Calculated properties

Crystal; System; Functional; Remark; ΔE_bulk of the parent phase relative to the m-phase (P21/c) [meV per cation]
T-phase (P42/nmc) HfO2 (112) film with 8 layers of metal ions and vacuum on both sides; indexed on a 3.6 × 3.6 × 5.2 Å cell, with 1 H2O taken up on each face per 36 Å² cell; r2SCAN+rVV10; not checked against measurements; 127.8
free-standing (111) slab of polar orthorhombic (Pca21) Hf0.5Zr0.5O2 with 5 cation layers; polar axis c, Hf and Zr in alternate planes, with 6 H2O taken up on each face per 45 Å² cell; LDA on r2SCAN+rVV10 geometries; not checked against measurements; 43.3
free-standing (010) slab of polar orthorhombic (Pca21) ZrO2 with 2 cation layers; polar axis c, in-plane lattice relaxed, with areas as cut, bare; r2SCAN on r2SCAN+rVV10 geometries; not checked against measurements; 50.0